Relaxed structures from a DFT study of an O vacancy near the interface of nitrided SiO2 on the polar faces of 4H-SiC

They can include metastable forms and reference structures, such as a clean host or a free molecule. Learned potentials proposed many of the starting structures, and made any amorphous part.

A periodic cell (C83H3N13O61Si122, charge +2), relaxed in HSE06:
282
Lattice="11.0972 0 0 -0.4268 11.089 0 -0.4669 -0.38 26.8402" pbc="T T T"
C 7.986 0.708 0.56
C 2.025 2.079 0.721
C 0.182 7.961 0.732
C 10.121 2.946 0.824
C 6.345 6.525 0.752
N 5.002 1.383 0.943
C 1.206 5.073 0.889
N 8.377 8.797 0.918
N 5.414 9.579 0.895
N 10.539 10.981 0.924
N 7.092 3.618 0.99
N 4.19 4.291 0.993
N 9.251 5.836 1.034
N 2.446 10.259 0.955
C 3.334 7.317 1.074
Si 9.723 1.143 1.334
Si 5.098 7.893 1.322
Si 1.959 8.594 1.346
Si 10.036 9.311 1.346
Si 7.117 10.027 1.281
Si 1.567 0.342 1.375
Si 6.68 1.909 1.37
Si 3.754 2.588 1.385
Si 0.755 3.336 1.448
Si 8.056 7.089 1.428
Si 4.138 10.773 1.389
Si 8.771 4.142 1.459
Si 5.844 4.782 1.454
Si 2.939 5.476 1.458
Si -0.166 6.257 1.514
C 9.675 1.137 3.231
C 4.978 7.772 3.239
C 10.115 9.248 3.24
C 7.124 10.036 3.202
C 1.574 0.385 3.259
C 6.705 1.86 3.254
C 3.707 2.593 3.272
C 0.737 3.335 3.308
C 8.825 4.092 3.318
C 5.851 4.834 3.312
C 2.872 5.561 3.326
C -0.127 6.289 3.349
C 7.974 7.06 3.294
C 1.988 8.495 3.255
C 4.136 10.736 3.264
Si 6.271 0.146 3.896
Si 3.281 0.872 3.908
Si 0.291 1.606 3.901
Si 8.4 2.356 3.907
Si 5.422 3.09 3.911
Si 2.441 3.815 3.934
Si 10.539 4.559 3.945
Si 7.552 5.331 3.94
Si 4.579 6.053 3.932
Si 1.579 6.784 3.936
Si 9.683 7.543 3.93
Si 6.715 8.309 3.883
Si 3.7 9.018 3.889
Si 0.705 9.754 3.892
Si 8.831 10.496 3.872
C 6.268 0.138 5.789
C 3.284 0.872 5.793
C 0.293 1.604 5.786
C 8.405 2.349 5.792
C 5.426 3.093 5.794
C 2.441 3.831 5.808
C 10.542 4.566 5.815
C 7.551 5.324 5.812
C 4.573 6.061 5.806
C 1.582 6.79 5.813
C 9.68 7.536 5.805
C 6.686 8.283 5.779
C 3.703 9.004 5.784
C 0.722 9.735 5.781
C 8.828 10.48 5.767
Si 1.576 0.37 6.405
Si 9.683 1.109 6.403
Si 6.701 1.859 6.423
Si 3.724 2.596 6.417
Si 0.727 3.33 6.418
Si 8.826 4.08 6.414
Si 5.848 4.819 6.429
Si 2.869 5.559 6.425
Si -0.137 6.301 6.42
Si 7.972 7.046 6.427
Si 4.987 7.783 6.426
Si 2 8.513 6.433
Si 10.109 9.257 6.42
Si 7.121 10.002 6.416
Si 4.135 10.73 6.421
C 1.578 0.359 8.28
C 9.684 1.099 8.277
C 6.7 1.857 8.307
C 3.727 2.596 8.289
C 0.73 3.33 8.293
C 8.82 4.084 8.28
C 5.842 4.816 8.311
C 2.872 5.558 8.295
C -0.14 6.305 8.289
C 7.973 7.042 8.312
C 4.986 7.774 8.31
C 2 8.508 8.323
C 10.113 9.257 8.308
C 7.12 9.99 8.303
C 4.134 10.722 8.312
Si -0.122 -0.11 8.937
Si 7.981 0.625 8.935
Si 4.992 1.361 8.939
Si 2.03 2.071 8.886
Si 10.085 2.832 8.866
Si 7.125 3.587 8.934
Si 4.138 4.319 8.942
Si 1.157 5.089 8.885
Si 9.259 5.799 8.928
Si 6.265 6.542 8.942
Si 0.285 8.018 8.949
Si 8.406 8.769 8.939
Si 5.414 9.491 8.947
Si 3.282 7.275 8.954
Si 2.424 10.233 8.954
C 2.04 2.055 10.746
C 10.078 2.827 10.712
C 1.159 5.098 10.742
C -0.114 -0.106 10.842
C 7.984 0.626 10.829
C 4.988 1.358 10.83
C 7.132 3.59 10.825
C 4.14 4.316 10.842
C 9.262 5.793 10.824
C 6.268 6.537 10.833
C 8.409 8.773 10.83
C 5.409 9.477 10.845
C 3.274 7.264 10.857
C 0.273 8.011 10.854
C 2.419 10.225 10.862
Si 0.726 3.324 11.133
Si 9.704 1.136 11.434
Si 6.695 1.865 11.435
Si 8.859 4.055 11.43
Si 7.983 7.041 11.424
Si 7.115 9.994 11.45
Si 1.584 0.384 11.502
Si 3.7 2.59 11.454
Si 5.854 4.811 11.461
Si 2.843 5.528 11.467
Si -0.131 6.266 11.463
Si 4.981 7.744 11.484
Si 1.979 8.493 11.469
Si 10.111 9.272 11.47
Si 4.136 10.72 11.457
C 0.73 3.313 12.857
C 9.725 1.16 13.334
C 6.68 1.876 13.303
C 7.992 7.047 13.291
C 7.108 10.001 13.337
C 4.134 10.703 13.348
C 3.682 2.6 13.362
C 8.896 4.043 13.353
C 5.887 4.818 13.367
C 2.824 5.487 13.398
C -0.138 6.237 13.41
C 4.964 7.711 13.406
C 1.962 8.482 13.359
C 10.102 9.295 13.389
C 1.585 0.399 13.507
Si 6.255 0.153 13.938
Si 0.356 1.829 13.886
Si 8.402 2.347 13.918
Si 2.211 3.723 13.864
Si -0.377 4.367 13.876
Si 7.633 5.315 13.885
Si 9.673 7.561 13.932
Si 3.686 8.974 13.911
Si 8.798 10.545 13.944
Si 3.333 0.878 14.004
Si 5.416 3.116 13.977
Si 4.546 5.949 14.038
Si 1.563 6.723 13.987
Si 6.694 8.256 13.958
Si 0.701 9.723 14.065
C 0.748 3.298 15.169
H 6.716 8.249 15.44
O 7.843 5.445 15.512
O 3.481 8.913 15.542
O 3.649 0.96 15.624
O 8.396 2.175 15.557
O 8.565 10.715 15.588
N 6.308 0.401 15.681
N 5.38 3.099 15.738
O 4.537 5.662 15.681
N 9.515 7.716 15.673
N 1.609 6.767 15.771
N 0.71 9.353 15.839
Si 7.928 0.742 16.181
Si 2.13 8.394 16.24
Si 5.068 1.461 16.277
H 0.738 3.247 16.258
Si 8.927 6.256 16.367
O 10.299 5.335 16.505
Si 5.009 4.485 16.719
Si 10.454 8.708 16.7
Si 0.601 6.048 16.919
O 6.103 5.174 17.722
O 7.934 0.853 17.76
O 3.912 3.916 17.814
O 8.278 6.663 17.757
O -0.047 7.448 17.765
O 2.499 8.348 17.785
O 4.922 1.511 17.892
O 9.823 9.541 17.912
O 1.097 5.534 18.396
Si 6.892 6.326 18.52
Si 3.995 2.568 18.724
O 6.035 7.691 18.665
O 0.278 0.599 18.792
O 2.518 1.941 18.912
Si 10.011 10.444 19.24
Si 7.622 0.378 19.258
Si 0.381 6.718 19.299
Si 2.481 8.821 19.312
O 6.014 10.349 19.303
O 2.063 10.371 19.361
Si 1.722 0.708 19.531
Si 5.555 8.836 19.706
O 8.561 10.795 19.763
O 7.463 5.83 19.943
O 3.956 8.713 19.911
O 1.406 7.748 19.992
O 7.446 1.726 20.123
O 10.203 6.194 20.12
O 4.603 2.778 20.196
O -0.374 9.794 20.578
Si 8.819 5.513 20.758
O 8.943 3.896 20.854
O 1.409 0.863 21.123
O 6.203 8.476 21.129
Si 7.92 2.714 21.324
Si 5.128 2.621 21.708
O 6.542 3.405 21.844
Si 0.202 10.701 21.826
O 5.467 1.096 22.156
O 8.615 6.149 22.218
O 7.581 10.457 22.157
O 8.631 1.863 22.505
Si 6.593 9.235 22.483
O 10.511 0.085 22.747
O 3.978 3.122 22.715
O 1.262 9.972 22.806
Si 8.958 0.355 23
O 2.344 7.145 23.051
O 5.294 9.824 23.239
O 7.339 8.181 23.405
Si 5.291 0.263 23.529
O 1.926 4.525 23.464
Si 7.723 6.631 23.462
O 6.389 5.734 23.645
O 3.727 0.296 23.854
Si 1.479 6.005 23.859
O -0.103 6.162 23.884
Si 3.21 3.685 23.996
Si 2.045 10.437 24.147
Si 3.007 7.639 24.477
O 8.625 0.028 24.566
O 4.555 7.306 24.678
O 6.143 0.857 24.788
O 4.255 4.644 24.776
Si 5.301 5.864 24.82
O 8.572 6.554 24.814
O 2.624 9.124 24.887
O 2.589 2.605 25.025
O 1.518 0.177 25.138
O -0.07 2.199 25.227
Si 10.027 6.071 25.194
O 2.137 6.508 25.321
O 8.255 2.367 25.375
Si 7.601 0.862 25.521
O 9.922 4.486 25.52
Si 1.41 1.698 25.683
Si 9.708 2.917 25.85
O 6.105 5.928 26.211
O -0.405 7.181 26.202
H 0.773 4.696 26.641

A periodic cell (C83H3N13O61Si122, charge +1, net moment 1 μB), relaxed in HSE06:
282
Lattice="11.0972 0 0 -0.4268 11.089 0 -0.4669 -0.38 26.8402" pbc="T T T"
C 7.99 0.704 0.574
C 2.03 2.08 0.723
C 0.192 7.963 0.731
C 10.124 2.944 0.836
C 6.331 6.539 0.77
C 1.211 5.077 0.892
N 8.379 8.799 0.925
N 5.415 9.576 0.914
N 10.546 10.981 0.931
N 5.009 1.389 0.95
N 7.098 3.62 0.998
N 4.198 4.297 0.992
N 9.252 5.837 1.038
C 3.341 7.319 0.958
N 2.456 10.261 0.958
Si 9.731 1.14 1.343
Si 2.002 8.559 1.337
Si 10.046 9.303 1.347
Si 7.109 10.016 1.296
Si 1.582 0.335 1.379
Si 6.683 1.913 1.377
Si 3.763 2.603 1.385
Si 0.764 3.347 1.45
Si 2.951 5.535 1.435
Si 8.048 7.089 1.427
Si 5.05 7.877 1.366
Si 4.143 10.768 1.392
Si 8.775 4.147 1.466
Si 5.844 4.791 1.455
Si -0.158 6.263 1.509
C 9.685 1.141 3.24
C 10.125 9.252 3.247
C 7.136 10.04 3.218
C 1.582 0.39 3.267
C 6.713 1.864 3.264
C 3.715 2.6 3.277
C 0.748 3.342 3.313
C 8.833 4.097 3.327
C 5.859 4.84 3.32
C 2.885 5.568 3.316
C 7.981 7.066 3.302
C 5.02 7.792 3.269
C 1.989 8.511 3.251
C 4.144 10.742 3.275
C -0.117 6.295 3.351
Si 6.279 0.148 3.899
Si 3.29 0.878 3.907
Si 0.303 1.613 3.901
Si 8.409 2.36 3.909
Si 5.429 3.099 3.911
Si 2.457 3.838 3.929
Si 10.55 4.567 3.943
Si 7.558 5.338 3.941
Si 4.587 6.073 3.927
Si 1.597 6.796 3.924
Si 9.692 7.547 3.927
Si 6.715 8.311 3.901
Si 3.711 9.014 3.888
Si 0.724 9.749 3.893
Si 8.84 10.498 3.874
C 6.278 0.142 5.798
C 3.292 0.877 5.8
C 0.302 1.611 5.791
C 8.414 2.354 5.799
C 5.435 3.098 5.8
C 2.449 3.837 5.811
C 10.552 4.571 5.819
C 7.559 5.33 5.819
C 4.583 6.066 5.811
C 1.591 6.796 5.813
C 9.69 7.542 5.81
C 6.705 8.289 5.8
C 3.712 9.01 5.792
C 0.729 9.742 5.789
C 8.838 10.486 5.776
Si 1.583 0.374 6.405
Si 9.692 1.114 6.403
Si 6.708 1.863 6.423
Si 3.73 2.603 6.415
Si 0.739 3.337 6.415
Si 8.835 4.087 6.412
Si 5.854 4.827 6.427
Si 2.878 5.567 6.42
Si -0.124 6.308 6.415
Si 7.983 7.054 6.431
Si 4.998 7.789 6.425
Si 2.009 8.518 6.429
Si 10.12 9.263 6.42
Si 7.132 10.005 6.421
Si 4.142 10.733 6.42
C 1.585 0.364 8.286
C 9.692 1.104 8.283
C 6.708 1.863 8.313
C 3.735 2.602 8.294
C 0.738 3.335 8.299
C 8.829 4.088 8.285
C 5.85 4.821 8.316
C 2.88 5.563 8.299
C -0.132 6.309 8.293
C 7.983 7.045 8.322
C 4.994 7.779 8.318
C 2.007 8.513 8.328
C 10.12 9.262 8.314
C 7.129 9.997 8.314
C 4.141 10.728 8.318
Si -0.115 -0.105 8.936
Si 7.989 0.63 8.936
Si 5 1.366 8.938
Si 2.038 2.076 8.886
Si 10.094 2.837 8.865
Si 7.133 3.592 8.934
Si 4.145 4.324 8.94
Si 1.165 5.095 8.884
Si 9.268 5.803 8.928
Si 6.273 6.547 8.942
Si 0.293 8.023 8.948
Si 8.414 8.773 8.94
Si 5.422 9.496 8.947
Si 3.29 7.28 8.953
Si 2.432 10.237 8.953
C 2.047 2.059 10.75
C 10.085 2.831 10.716
C 1.166 5.102 10.745
C -0.108 -0.102 10.846
C 7.991 0.631 10.835
C 4.995 1.362 10.835
C 7.139 3.594 10.829
C 4.146 4.321 10.846
C 9.269 5.796 10.829
C 6.274 6.541 10.839
C 8.415 8.777 10.836
C 3.28 7.268 10.862
C 0.279 8.015 10.859
C 5.416 9.481 10.85
C 2.425 10.228 10.867
Si 0.733 3.328 11.133
Si 9.71 1.14 11.434
Si 6.702 1.869 11.435
Si 8.865 4.059 11.429
Si 7.99 7.044 11.424
Si 1.59 0.388 11.501
Si 3.706 2.594 11.453
Si 5.86 4.815 11.46
Si 2.849 5.533 11.466
Si -0.124 6.269 11.463
Si 4.987 7.748 11.485
Si 1.985 8.497 11.47
Si 10.117 9.276 11.47
Si 7.121 9.998 11.45
Si 4.142 10.723 11.457
C 0.735 3.316 12.859
C 9.73 1.164 13.338
C 6.685 1.878 13.306
C 7.997 7.05 13.295
C 7.113 10.004 13.34
C 3.687 2.603 13.365
C 8.901 4.046 13.357
C 5.892 4.82 13.371
C 2.829 5.491 13.402
C -0.133 6.24 13.414
C 4.969 7.713 13.412
C 1.967 8.485 13.365
C 10.107 9.298 13.393
C 4.138 10.704 13.352
C 1.589 0.402 13.511
Si 6.259 0.155 13.936
Si 0.361 1.833 13.888
Si 8.407 2.35 13.92
Si 2.216 3.726 13.865
Si -0.372 4.37 13.876
Si 7.637 5.317 13.885
Si 9.678 7.563 13.932
Si 3.69 8.976 13.915
Si 8.804 10.548 13.945
Si 3.337 0.881 14.003
Si 5.421 3.118 13.976
Si 4.551 5.952 14.04
Si 1.567 6.725 13.99
Si 6.699 8.259 13.96
Si 0.706 9.726 14.067
C 0.753 3.302 15.171
H 6.723 8.252 15.442
O 7.843 5.447 15.515
O 3.483 8.914 15.547
O 3.651 0.961 15.625
O 8.398 2.177 15.561
O 8.569 10.718 15.591
N 6.311 0.401 15.68
N 5.384 3.099 15.74
O 4.538 5.661 15.685
N 9.517 7.717 15.675
N 1.608 6.768 15.778
N 0.711 9.355 15.844
Si 7.93 0.743 16.182
Si 2.13 8.396 16.244
Si 5.071 1.46 16.274
H 0.744 3.251 16.261
Si 8.925 6.26 16.369
O 10.295 5.338 16.514
Si 5.011 4.483 16.72
Si 10.454 8.71 16.702
Si 0.598 6.051 16.926
O 6.104 5.173 17.721
O 7.929 0.852 17.761
O 3.917 3.911 17.818
O 8.271 6.673 17.756
O -0.052 7.449 17.771
O 2.496 8.352 17.791
O 4.923 1.504 17.889
O 9.816 9.54 17.912
O 1.089 5.535 18.404
Si 6.889 6.326 18.521
Si 3.995 2.559 18.722
O 6.024 7.687 18.67
O 0.274 0.598 18.776
O 2.514 1.938 18.895
Si 10.006 10.447 19.237
Si 7.615 0.376 19.259
Si 0.37 6.718 19.307
Si 2.474 8.823 19.319
O 6.01 10.343 19.302
O 2.059 10.375 19.364
Si 1.713 0.712 19.523
Si 5.55 8.833 19.715
O 8.557 10.797 19.761
O 7.46 5.823 19.939
O 3.95 8.714 19.916
O 1.395 7.752 19.992
O 7.436 1.722 20.123
O 10.193 6.19 20.131
O 4.603 2.749 20.193
O -0.377 9.806 20.574
Si 8.805 5.506 20.772
O 8.928 3.888 20.858
O 1.39 0.883 21.109
O 6.202 8.472 21.133
Si 7.905 2.705 21.332
Si 5.114 2.595 21.714
O 6.523 3.39 21.845
Si 0.196 10.717 21.824
O 5.457 1.074 22.168
O 8.581 6.135 22.226
O 7.589 10.437 22.161
O 8.614 1.851 22.507
Si 6.595 9.221 22.495
O 10.504 0.093 22.744
O 3.95 3.087 22.697
O 1.264 9.994 22.788
Si 8.949 0.347 23.012
O 2.255 7.137 22.968
O 5.298 9.813 23.247
O 1.891 4.492 23.35
O 7.334 8.162 23.414
Si 7.699 6.607 23.487
Si 5.288 0.246 23.55
O 6.363 5.718 23.658
Si 1.413 5.964 23.758
O -0.17 6.118 23.834
O 3.729 0.26 23.89
Si 3.163 3.679 23.959
Si 2.028 10.416 24.157
Si 2.924 7.584 24.42
O 8.618 0.016 24.573
O 4.483 7.28 24.571
O 4.213 4.628 24.735
O 6.146 0.847 24.797
Si 5.244 5.862 24.812
O 8.55 6.527 24.833
O 2.55 9.066 24.861
O 2.543 2.606 24.991
O 1.504 0.167 25.137
O -0.091 2.173 25.232
Si 10.019 6.057 25.195
O 2.069 6.418 25.209
O 8.251 2.355 25.381
Si 7.601 0.851 25.543
O 9.919 4.47 25.52
Si 1.395 1.689 25.689
Si 9.703 2.907 25.866
O 6.022 5.963 26.208
O -0.407 7.17 26.188
H 0.774 4.709 26.644
